Simulation summary

Q: What does optB88-vdW//rev-vdW-DF2 give for the reaction Ni(tmeda)* → Ni* + tmeda* on Ni-terminated δ-Ni2Si(100) (axes b < a < c) (tmeda: tetramethylethylenediamine) (remark: the same calculation in rev-vdW-DF2 missed its lab check)?
A: The activation energy from the adsorbed reactant is 0.86 eV.

Task: estimate the DFT-PBEsol result for antipolar orthorhombic (Pbca) ZrO2 with Y on 3.12% of the cation sites and Ta on 3.12% of the cation sites (stress-free, one quasi-random Zr30YTaO64 cell) (remark: not checked against measurements).
Answer: minimum pseudocubic lattice parameter 5.026 Å, pseudocubic lattice parameter bpc, with apc ≤ bpc ≤ cpc 5.075 Å and largest of the three pseudocubic cell lengths 5.250 Å

Task: estimate the RPBE on r2SCAN geometries result for the recoil ejection of Cl from the surface of initially bare Cu(111), then modified (added Cl: 4.6 per nm²) (kick along the outward normal to the Cl atom, which has 3 Cl-Cu bonds to the surface and is outermost, 0.66 nm² cell at 0 K) (remark: the same calculation in r2SCAN missed its lab check on differences between elements' cohesive energies).
Answer: ΔE for removal of neutral Cl to infinity (all atoms frozen) 2.86 eV

Task: estimate the r2SCAN on r2SCAN+rVV10 geometries result for a C atom (in C12H29HfO4; bonded to H, O and 2 C; C-O 1.43 Å, C-C 1.52 Å; one of 3 alike) of reacted Hf(OiPr)4 (turned into C12H29HfO4 (with H from the slab, on O)) on α-cristobalite SiO2(101) with 4.9 Q³ silanols/nm² (coverage 0.61 × 10¹⁴ cm⁻²) (remark: other products may be lower).
Answer: ground-state Bader charge of C 0.55 e, Bader atomic charge q(C) in the core-hole final state, hole charge counted -0.54 e, gain in QTAIM electron population of the adsorbate due to the core hole (exaggerates the charge transfer) 0.09 and range of initial-state C 1s core-level shifts among like atoms (max − min) 0.20 eV

Q: What does PBE0-D3(BJ)/SMD//B3LYP-D4 with no outer waters give for the aqueous conversion of [B(H2PO4)(OH)2] (trigonal planar, singlet, ligand bound by 1 phosphoryl O, protonated at phosphoryl O ×2) to [B(H2PO4)(OH)2(H2O)] (tetrahedral, singlet, ligand bound by 1 phosphoryl O, protonated at phosphoryl O ×2) (balanced by liquid water; ligand, in any protonation state: phosphate) (remark: not checked against measurements)?
A: The standard-state Gibbs free energy change (25 °C) is 25.9 kJ mol⁻¹.

Task: estimate the transition-state theory on r2SCAN+rVV10 result for one He atom in organosilicate glass (SiCOH) with CH2 as a quarter of its bridges (modelled as Si32C16O48H32) (remark: not checked against measurements; the glass is a bond-switching model; uncertain by an order of magnitude or more; a real film may be far more permeable).
Answer: base-10 logarithm of the dilute-gas permeability P in mol/(m s Pa) at 25 °C, median across 5 cells -16.2, base-10 logarithm of the dilute-gas permeability P in mol/(m s Pa) at 200 °C, median across 5 cells -14.9 and base-10 logarithm of the dilute-gas permeability P in mol/(m s Pa) at 400 °C, median across 5 cells -14.2

Q: What does scalar-relativistic PBE0 give for an isolated pair of neutral H and Al atoms (lowest electronic state found, relative to the separate atoms) (remark: not checked against measurements)?
A: The pair interaction energy at an interatomic distance of 0.6 Å is 33.15 eV, the pair interaction energy at an interatomic distance of 0.7 Å is 20.87 eV, the pair interaction energy at an interatomic distance of 0.8 Å is 12.53 eV, the pair interaction energy at an interatomic distance of 0.9 Å is 6.906 eV, the pair interaction energy at an interatomic distance of 1 Å is 3.157 eV and the pair interaction energy at an interatomic distance of 1.1 Å is 0.691 eV.

Q: What does B2GP-PLYP-D3(BJ)//ωB97X-D3(BJ) give for the gas-phase dissociative ionization e⁻ + WO2Cl2 → WOCl2 + O⁺ + 2 e⁻ (remark: not checked against measurements; a ground state's spin is unsure)?
A: The thermodynamic energy threshold E_thr at 0 K is 20.97 eV.

Task: estimate the r2SCAN with half a core hole result for an O atom (neighbours Zn at 1.85 Å (which has 3 O), Ga at 1.86 Å (4 O), In at 2.19 Å (5 O)) in amorphous InGaZnO4 with a low mass density of 4.75 g cm⁻³ (non-defective cell, melt-quench realization 1, spectrum broadened by 1 eV, photon energies calibrated using the experimental ZnO peak) (remark: such values missed their lab check; a learned potential made the glass).
Answer: position of the 5th of 5 absorption peaks at the O K edge 545.8 eV

Task: estimate the a collision-limit estimate on ωB97M(2)//PBE0-D3(BJ) with Lindemann falloff result for the gas-phase reaction BHCl2 → BHCl + Cl (remark: not checked against measurements).
Answer: log10(k_max / s⁻¹) at 300 °C in 100 Pa N2, with k_max an upper bound on the rate constant -33.6

Task: estimate the r2SCAN+rVV10 result for fluorinated α-Al2O3 (0001) slab, 15.3 bridging F per nm², 4.4 O per nm² replaced by 2 F each (cell area 1.37 nm²) (remark: a rebuilt layer, which a real surface needn't reach; from a provisional projection).
Answer: mean ICOHP of the intact back bonds to F before the modification (lifted surface Al bonded to 2 F of the added atoms) -5.74 eV and mean ICOHP of the intact back bonds to F after the modification (lifted surface Al bonded to 2 F of the added atoms) -5.22 eV

Q: What does hybrid DFT (HSE06) give for Cl on O's site in Dy2O3 [Ia-3] (remark: a lower state may be missing; this method missed its lab check on levels)?
A: The luminescence band width at room temperature for capture of a hole by the defect with charge 0 is 0.63 eV.

Task: estimate the DFT (r2SCAN) result for In on Ru's site at the top of the slip by 1/3[-12-10] on (10-10) in Ru [P63/mmc] (remark: not checked against measurements).
Answer: E_seg at the site nearest the fault plane, negative for binding -0.744 eV

Task: estimate the r2SCAN on r2SCAN+rVV10 geometries result for a surface Hf atom (bonded to 7 O; 1.8 Å below the adsorbate-free surface's top heavy atom) beside reacted HBr (split into Br (on Hf) and H (on O)) on hydroxylated monoclinic HfO2(-111), with 2.3 terminal OH and 2.3 bridging OH per nm² (coverage 0.76 per nm²) (remark: other products may be lower).
Answer: ground-state Bader charge of Hf 2.67 e and Bader atomic charge q(Hf) in the core-hole final state, hole charge counted 2.81 e

Task: estimate the ωB97X-D3(BJ) result for gaseous c-C4H7F⁺ (doublet, cation of: fluorocyclobutane).
Answer: r(C–F) 1.302 Å, shortest bond distance r(C–H) 1.087 Å, maximum bond length d_max(C–H) 1.094 Å, shortest C–C bond length 1.486 Å and C-C bond length (max.) 1.896 Å

Q: What does ωB97M-V//ωB97X-D3(BJ) give for the gas-phase reaction WF6 + HCl → WClF5 + HF (remark: this method missed its lab check on transition metals' reaction enthalpies)?
A: The molar reaction enthalpy ΔrH at T = 298 K is 44.1 kJ mol⁻¹, the free enthalpy of reaction ΔrG at 100 °C and 1 bar is 39.6 kJ mol⁻¹, the free enthalpy of reaction ΔrG at 200 °C and 1 bar is 38.4 kJ mol⁻¹, the free enthalpy of reaction ΔrG at 300 °C and 1 bar is 37.1 kJ mol⁻¹ and the free enthalpy of reaction ΔrG at 400 °C and 1 bar is 35.9 kJ mol⁻¹.

Q: What does ωB97M-V//PBE0-D3(BJ) give for the gas-phase reaction Si(tBu)Cl3 → SiCl3 + tBu?
A: The bond-breaking enthalpy at 298 K is 365.0 kJ mol⁻¹, the reaction free energy at 298 K and 1 bar is 302 kJ mol⁻¹, the reaction free energy at 500 K and 1 bar is 259 kJ mol⁻¹ and the reaction free energy at 700 K and 1 bar is 217 kJ mol⁻¹.

Q: What does PBE0-D3(BJ) give for the gas-phase reaction La(iPrCp)3 → La(iPrCp)2 + iPrCp (remark: not checked against measurements)?
A: The bond-breaking enthalpy at 298 K is 406.8 kJ mol⁻¹ and the ΔS of reaction at T = 298 K and p = 1 bar is 221 J/(mol K).

Q: What does LC-ωPBE-D3(BJ)/SMD//B3LYP-D4 give for the aqueous cleavage of the Si-H bond of Si(SiH3)(PH2)(OH)-H (a cluster model of silicon with phosphorus) by F⁻ (extra explicit waters: 3, etchant: 1 M, mechanism: associative) (remark: this method missed its lab check; no saddle was found, so a constrained structure stands in for it)?
A: The Gibbs free energy of TS2 (Si–H bond cleavage) relative to the separated reactants at 25 °C is 95.8 kJ mol⁻¹.

Task: estimate the rev-vdW-DF2 result for the Pt adatom defect in free-standing monolayer MoSe2 (2H phase) (remark: such values missed their lab check).
Answer: (0/-1) acceptor level above the valence band 1.66 eV, (0/-1) acceptor level below the conduction band -0.17 eV and defect level ε(0/-1) with respect to the vacuum level -3.87 eV

Task: estimate the scalar-relativistic Hartree-Fock result for an isolated neutral K–Pt atom pair (lowest state found, referenced to the free atoms) (remark: not checked against measurements).
Answer: pair interaction energy at an interatomic distance of 0.7 Å 664.5 eV, pair interaction energy at an interatomic distance of 0.8 Å 394.4 eV and pair interaction energy at an interatomic distance of 0.9 Å 239.6 eV

Task: estimate the ωB97M-V//ωB97X-D3(BJ) result for the gas-phase dissociation Ir(dmae)⁻ → Ir + dmae⁻ (dmae: 2-dimethylaminoethoxo) (remark: not checked against measurements; a ground state's spin is unsure).
Answer: dissociation energy D_0 2.19 eV

Q: What does rev-vdW-DF2//r2SCAN+rVV10 give for the reaction [C6H5N]H* + Mo(NMe2)4 → [C6H5N]Mo(NMe2)3* + HNMe2 (Mo(NMe2)4 = tetrakis(dimethylamido)molybdenum) at a full inhibitor layer of aniline (bound by aniline → C6H6N* + ½ H2; 2.6 per nm²), less one molecule per cell, on bare molybdenum(110) (supercell area of 1.54 nm²) (remark: not checked against measurements; an unconfirmed saddle)?
A: The apparent barrier (transition state vs. separated reactants) is -0.53 eV.

Q: What does r2SCAN molecular dynamics give for the recoil ejection of F from the surface of dimerized Si0.5Ge0.5(100) (2×1) precovered with one H per dimer atom and loaded with an additional 1.6 HF per nm² (one trajectory with 7.8 eV imparted along the outward normal to F lying 0.23 Å below the uppermost atom and held to the surface by 1 F-Si bond, 1.22 nm² surface cell at 0 K)?
A: The ΔE_pot at 6.25 fs is 1.34 eV, the ΔE_pot at 13.4 fs is 2.93 eV, the ΔE_pot at 20.38 fs is 3.96 eV, the ΔE_pot at 30.88 fs is 5.05 eV, the ΔE_pot at 42.88 fs is 5.84 eV and the ΔE_pot at 56.38 fs is 6.27 eV.

Q: What does r2SCAN on r2SCAN+rVV10 geometries give for an O atom (in CO; bonded to C, and to W of the surface) of the adsorbed product of the step Ru(dmbd)(CO)3 → Ru(dmbd)(CO)2* + CO* (dmbd = 2,3-dimethylbutadiene) on clean (110) surface of tungsten (coverage 0.88 × 10¹⁴ cm⁻²) (remark: the product may have lower forms)?
A: The ground-state Bader charge of O is -1.19 e, the Bader atomic charge q(O) in the core-hole final state, hole charge counted is -0.78 e and the gain in QTAIM electron population of the adsorbate due to the core hole (exaggerates the charge transfer) is 0.90.

Task: estimate the hybrid DFT (HSE06) result for a Si dangling bond (backed by two Ge and one Si) with added F near the interface of HfO2/SiO2 on Si0.75Ge0.25(001) strained to Si (interface 4: lower (001) face of Si0.75Ge0.25 abutting SiO2, 0.6 Å into Si0.75Ge0.25) (remark: one site in one model; shallow levels aren't counted; a lower structure may be missing).
Answer: charge state stable throughout the band gap of Si0.75Ge0.25 0.00 e

Q: What does rev-vdW-DF2 give for crystalline Ta4Cl16F4 (molecular crystal, SG I-4, 1 f.u./primitive cell) (remark: this method missed its lab check on differences between like compounds; melting and decomposition are ignored; this functional's sublimation energies depend on the pseudopotentials)?
A: The log10 of the vapor pressure in Pa at 25 °C is -0.7, the log10 of the vapor pressure in Pa at 50 °C is 0.5, the log10 of the vapor pressure in Pa at 100 °C is 2.4, the log10 of the vapor pressure in Pa at 150 °C is 3.9 and the T_sub(P_vap = 1 Torr) is 365 K.

Q: What does hybrid DFT (HSE06) give for C at an interstitial site (C_i) in In4AsP3 [P-43m] (chemically ordered alloy)?
A: The nearest-neighbour C–P distance, charge state +2 is 1.59 Å, the nearest-neighbour C–P distance, charge state +1 is 1.64 Å and the nearest-neighbour C–P distance, charge state 0 is 1.69 Å.

Q: What does PBE0-D3(BJ)//ωB97X-D3(BJ) give for the process e⁻ + GeCl3(OCH2CF3) → GeCl3⁻ + OCH2CF3 (DEA, gas phase) (remark: not checked against measurements)?
A: The thermodynamic energy threshold E_thr at 0 K is -0.33 eV.

Q: What does DFT (r2SCAN) give for a Zn atom (neighbours O at 1.96, 1.97, 2.00 and 2.04 Å; nearest metal Zn at 2.71 Å; 4.6 Å from the defect) at an O vacancy (charge +1; the missing O was bonded to 2 In and 1 Ga; nearest metals In at 1.9 Å, Ga at 2.2 Å, In at 2.2 Å, Zn at 3.8 Å and In at 3.9 Å) in amorphous In-Ga-Zn-O (In:Ga:Zn = 2:1:1) (remark: a learned potential made the glass; this form is never the stable one in HSE06)?
A: The l = 0 component of the spin population in the atom's PAW augmentation sphere is 0.001 electrons, the spin-up minus spin-down p occupancy of the atom's PAW sphere is 0.002 electrons and the d component of the site-projected spin magnetisation (PAW sphere) is 0.002 electrons.

Q: What does DFT (r2SCAN) give for an O vacancy holding one H (charge 0; as H on metal; the missing O was bonded to 2 Ga and 1 Zn; nearest metals Zn at 2.1 Å, In at 2.1 Å, In at 2.5 Å, Ga at 3.2 Å and Ga at 3.6 Å) in amorphous In-Ga-Zn-O (In:Ga:Zn = 2:3:1) (remark: not checked against measurements; a learned potential made the glass; this form is never the stable one in HSE06)?
A: The root-mean-square width of the entire electron spin resonance spectrum arising from indium, gallium and hydrogen hyperfine interactions is 589.2 mT, the second-moment width √M2 of the full In, Ga and H ESR hyperfine envelope omitting the nucleus with the largest share of M2 is 15.1 mT and the participation ratio P of the spin distribution (~170-atom cell, whole cell = 1) is 0.029.

Q: What does r2SCAN+rVV10 give for the reaction Na-O + H2O → Na-OH + H-O of one molecule with one Na-O bond in Na2Si2O5 in the amorphous state (at one 2.23 Å bond picked as typical, with the attacked Na bonded to 5 O, and the leaving O to 1 Si and 3 Na at angles of 97°, 97° and 134° to the bond, in the product) (remark: a learned potential made the glass; other bonds change too; the attacked bond doesn't fully break)?
A: The Bader charge on Na at the site of attack is 0.87 e, the net atomic charge of the leaving O from Bader analysis is -1.46 e, the net Bader charge on the reacting molecule's O is -1.39 e and the transferred-H Bader charge is 0.64 e.